{"formula": "first TS on the Sn–O cleavage pathway for F⁻ attack on the SnO2 model cluster Sn(OH)F2-OSn(OH)3 in aqueous solution", "case": "3 further explicit waters, etchant at 1 mol/L, a path on which the metal first binds the new group; at this point: Sn-F forms and H transfer", "xc": "B3LYP-D4/C-PCM", "remark": "the vibrations don't confirm a saddle", "Sn-O distance (bond to the leaving group) [Å]": 2.098, "magnitude of the imaginary frequency [cm-1]": 22, "Sn-F distance (forming bond) [Å]": 3.424, "angle between the forming bond and the bond to the leaving group [degrees]": 91}
{"formula": "HfZrO4 (HZO)", "sg": "#7", "case": "Rh substituting for Hf, net spin moment: 2 μB for charge +1, 1 μB for charge 0", "xc": "HISS", "remark": "the host also self-traps holes; such barriers missed their lab check, and real ones can be far lower", "Marcus capture barrier (hole capture at charge 0) [eV]": 0.02}
{"formula": "AlNTi2", "sg": "#194", "case": "Ga substituting for Ti", "xc": "r²SCAN", "Bader charge of Ga [e]": -0.46, "magnetic moment of Ga [μB]": 0, "relaxation volume [Å³]": 1.1, "shortest Ga-N distance [Å]": 2.40, "shortest Ga-Al distance [Å]": 2.62, "shortest Ga-Ti distance [Å]": 2.97}
{"formula": "additional antimony atom in the amorphous TiB2 matrix", "case": "seeded in the largest open-volume sites and relaxed, site-averaged", "xc": "PBEsol on r2SCAN geometries", "remark": "not checked against measurements; a learned potential made the glass; an estimate, as the glass settled further at some sites; the glass settled further at some sites", "solution energy (against bulk Sb) [eV]": 1.37}
{"formula": "amorphous In-Ga oxide (In:Ga = 1:2)", "case": "O atom (bonded to 2 In and 1 Ga; 3.88 Å from the defect) at interstitial H (charge -1; as a hydroxyl; nearest metals Ga at 2.5 Å, Ga at 2.5 Å, Ga at 2.5 Å, Ga at 2.6 Å and In at 2.8 Å)", "xc": "r²SCAN", "remark": "such values missed their lab check; a learned potential made the glass; metals trap two of the electrons, and in HSE06 such forms are almost never as stable as charge +1; includes a lasting rearrangement of the glass", "quadrupole coupling C_Q of ¹⁷O [MHz]": 4.19, "field-gradient asymmetry η": 0.25}
{"formula": "V_O–F complex near the Si(001)/HfO2 interface", "case": "a-HfO2, 6.5 Å from interface 1 = upper Si(001) surface in contact with HfO2", "xc": "HSE", "remark": "one site in one model; not checked against measurements", "binding energy (positive if bound) relative to interstitial F 6.0 Å into the amorphous HfO2 (Fermi level at the CBM of Si) [eV]": 1.99}
{"formula": "cleavage of iodine from surface-bound SiF2I, with SiF2 and I both staying adsorbed, on Mo5Si3(110) terminated by silicon", "xc": "r2SCAN+rVV10//rev-vdW-DF2", "remark": "not checked against measurements", "reaction energy (each species adsorbed separately) [eV]": -1.06}
{"formula": "V_O + 2H defect close to the orthorhombic Hf0.5Zr0.5O2(100)/amorphous SiO2 interface", "case": "d_int = 0.6 Å (in a-SiO2, from interface #1)", "xc": "HSE", "remark": "one site in one model; shallow levels aren't counted; the passivant doesn't stay bonded at the defect; includes a wider rearrangement of the stack", "stable charge with the Fermi level at the VBM of orthorhombic Hf0.5Zr0.5O2 [e]": 4, "stable charge with the Fermi level at the CBM of orthorhombic Hf0.5Zr0.5O2 [e]": 0.00}